compound  symmetry  case  functional  remark  result
CuSnF6  P-1  (010) surface, ending in F over 2 F, from the bulk band edges  HSE06  -  electron affinity (EA) 5.80 eV
wurtzite ZnO  P6₃mc, #186  Alᵢ diffusion, +3 charge state  r2SCAN  In r2SCAN a form with the displaced host atom further from the guest, or the host further rearranged, lies up to 0.3 eV below the lowest compact form  migration energy for two-dimensional diffusion in the (0 0 1) plane 1.61 eV; migration barrier ΔEm in all three dimensions (upper limit) 1.67 eV
zincblende ZnTe  F4̄3m, #216  Sᵢ diffusion, -2 charge state  r2SCAN  -  3D migration energy barrier Em 1.05 eV
(102)-oriented CoPd₃ surface  P4/mmm, #123  Pd-terminated, with CoPd beneath  r2SCAN  -  change in distance of the outermost Pd atoms from the slab midplane on relaxation -0.01 Å
In₀.₁₁₁Al₀.₈₈₉As  F4̄3m, #216  random alloy  HSE06  -  calculated band gap 2.08 eV
V6CrMn  Amm2  (100) surface, ending in V3Mn over V3Cr  r2SCAN  -  work function 4.51 eV
rhombohedral BiI₃  -  bismuth-site lanthanum, reservoirs: phases into which the host would decompose  r²SCAN+rVV10 with HSE06 band edges  further charges may be stable  defect formation energy ΔHD,q (q = 0, EF = EV) 0.35 eV; defect formation energy ΔHD,q (q = -1, EF = EV) 3.23 eV; defect formation energy ΔHD,q (q = -2, EF = EV) 6.02 eV
(110)-oriented SbS₂ surface  C2/m, #12  Sb-terminated, with SbS beneath  r²SCAN+rVV10  -  calculated energy gap at the surface 1.30 eV
Sr₂Ru₀.₇₃₃Rh₀.₂₆₇O₄  I4/mmm, #139  random alloy  r2SCAN  -  mean absolute spin magnetic moment within Ru atomic spheres 1.19 μ_B; mean absolute spin magnetic moment within Rh atomic spheres 0.21 μ_B; mean absolute spin magnetic moment within O atomic spheres 0.10 μ_B
V₂O₃(SeO₄)₂  C2/c, #15  vanadium self-interstitial, reservoirs: phases into which the host would decompose  r²SCAN with HSE06 band edges  -  defect formation energy E^f for a mid-gap Fermi level 2.82 eV
double perovskite Ba₂YSbO₆  -  oxygen-site nitrogen  r²SCAN with HSE06 band edges  -  (+/0) defect level above the top of the valence band 1.32 eV; (+/0) defect level below the bottom of the conduction band 4.40 eV; (0/-) defect level above the top of the valence band 2.24 eV; (0/-) defect level below the bottom of the conduction band 3.49 eV
4H-SiC  P6₃mc, #186  complex of carbon-site phosphorus and silicon-site titanium  r2SCAN  -  (+/0) defect level above the top of the valence band 2.04 eV
GeSeS  P2₁/c, #14  sulfur-site fluorine  r²SCAN+rVV10 with HSE06 band edges  -  unpaired-spin count for q = +1 0.00; unpaired-spin count for q = 0 1; unpaired-spin count for q = -1 0.00
P  Cmce, #64  -  r²SCAN+rVV10  -  bulk interlayer spacing 5.35 Å; d_min (interlayer, atom to atom) 3.71 Å
half-Heusler LiAlGe  -  germanium-site nitrogen  r²SCAN with HSE06 band edges  -  unpaired-spin count for q = +1 0.00; unpaired-spin count for q = 0 1
baddeleyite TiO₂  -  titanium self-interstitial  HSE06  further charges may be stable  (+/0) defect level above the top of the valence band 3.75 eV; (+/0) defect level below the bottom of the conduction band 0.09 eV